Simulation summary

With SevenNet-0 (machine-learned potential), we obtain for La2Y3LuO9 (Cm) (-2% biaxial strain in the (100) plane) a volume of 14.6 Å³ per atom.
With PBE, we obtain for FeNiB (Ima2) a magnetic moment of 0.72 μB per atom.
Calculations on GeSi7 (R3) with r²SCAN yield a volume of 18.6 Å³ per atom.
With GFN1-xTB (tight binding), we obtain for Al3P2As (P3m1) (uniaxially strained by +1.5% along [0001], zero transverse strain) an energy relative to the unstrained cell of 1.932 meV/atom and a uniaxial stress, positive in tension of 1.885 GPa.
Calculations on PbCl2 (P42/mnm) with LAK yield a hole mass (harmonic mean over directions) of 1.451 m_e.
With PBEsol, we obtain for InGa2BN4 (P3m1) (remark: without LO-TO splitting) a highest zone-center phonon of 1098 cm⁻¹.
Calculations on Ba2ZrTiO6 (Fm-3m) (uniaxial strain ∥ [001]: -3.6%) with SevenNet-0+D3(BJ) (machine-learned potential) yield a volume of 13.7 Å³ per atom.
Calculations on a 2D sheet of ScSbS3 with HSE06 yield a theoretical band gap of 1.89 eV.
With optB88-vdW, we obtain for BaPb2Sn3O9 (P4/mmm) a volume of 14.5 Å³ per atom.
Calculations on TaHfSi2 (R-3m) with PBEsol yield a theoretical band gap of 0.00 eV.
Calculations on PdCrO2 (C2/m) (uniaxial strain ∥ [010]: -3%) with HSE03 yield a magnetic moment of 0.00 μB per atom.
Calculations on a 2D sheet of SnGe5Te3Se3 with PBEsol yield a hole mass (harmonic mean over directions) of 0.151 m_e.
Calculations on a 2D sheet of MoTe2 with PBE yield a theoretical band gap of 1.01 eV.
With GFN1-xTB (tight binding), we obtain for SnSiGe2 (P-4m2) (uniaxial strain ∥ [001]: +2.4%) an energy relative to the unstrained cell of 2.617 meV/atom and a uniaxial stress, positive in tension of 1.404 GPa.
Calculations on Sc2NiSe4 (Fd-3m) with PBEsol (remark: not the ground state) yield a density of states within about 0.4 eV of the Fermi level of 0.681 states/eV per atom, a spin polarisation near the Fermi level of -54.98 % and a largest spin moment on one atom of 0.956 μB.
With PBE, we obtain for NiAl2 (P21/m) a lattice constant a of 4.464 Å, a lattice constant b of 2.805 Å, a lattice constant c of 6.580 Å, a density of 4.545 g/cm³, a mean distance to the nearest neighbour of 2.501 Å and a β of the conventional cell of 92.54 °.